hexagonal Co2PBr (P-6m2)
functional: GGA-PBE
remark: doubtful
density of states within about 0.2 eV of the Fermi energy: 0.499 states/eV per atom

orthorhombic ordered NiGe0.5Si0.5 (Pmc2_1)
functional: GGA-PBE
density of states within about 0.2 eV of the Fermi energy: 0.284 states/eV per atom

trigonal GaAlNAs (P3m1)
functional: LDA
density of states within about 0.2 eV of the Fermi energy: 0.103 states/eV per atom

(11-20) rhombohedral AlTaCSi surface (R3m), 9.2 Å film
functional: revPBE
density of states within about 0.2 eV of the Fermi energy: 0.325 states/eV per atom

CoNiAl2, (110) surface slab, about 10 Å thick, with In for the outermost Al
functional: GGA-PBEsol
density of states within about 0.2 eV of the Fermi energy: 0.531 states/eV per atom

(010) orthorhombic WRuO4 surface (Cmmm), 13.7 Å film
functional: PW91
density of states within about 0.2 eV of the Fermi energy: 0.492 states/eV per atom

HfTa4C5 (C2/m), (100) surface, 13.7 Å film
functional: GGA-PBEsol
density of states within about 0.2 eV of the Fermi energy: 0.325 states/eV per atom

(10-10) trigonal AuCuGe2 surface (P-3m1), 10.3 Å film
functional: GGA-PBE
remark: doubtful
density of states within about 0.2 eV of the Fermi energy: 0.356 states/eV per atom

(0001) dhcp Au surface, 7.2 Å film
functional: GGA-PBEsol
remark: doubtful
density of states within about 0.2 eV of the Fermi energy: 0.315 states/eV per atom

(0001) rhombohedral ordered W0.25Mo0.75 surface (R-3m), 4.6 Å film
functional: r²SCAN
density of states within about 0.2 eV of the Fermi energy: 0.630 states/eV per atom

rhombohedral AlSb (R-3m), atomically thin sheet, 3 layers
functional: PBE+D3(BJ)
density of states within about 0.2 eV of the Fermi energy: 0.433 states/eV per atom

(010) monoclinic Ag2CuSn surface (P2_1/m), 4.5 Å film
functional: r²SCAN
remark: doubtful: the k-mesh, or the interpolation on it, may be too coarse
density of states within about 0.2 eV of the Fermi energy: 0.418 states/eV per atom

hexagonal ScAgGe (P-62m)
functional: r²SCAN
density of states within about 0.2 eV of the Fermi energy: 0.157 states/eV per atom

orthorhombic Hf3CoPd2Ge3 (Amm2)
functional: r²SCAN
density of states within about 0.2 eV of the Fermi energy: 0.548 states/eV per atom

Ag3O4 (P21/c), (010) surface, 9.2 Å film
functional: LDA
density of states within about 0.2 eV of the Fermi energy: 0.605 states/eV per atom

(100) tetragonal WGeSi surface (I4mm), 6.6 Å film
functional: GGA-PBE
density of states within about 0.2 eV of the Fermi energy: 0.761 states/eV per atom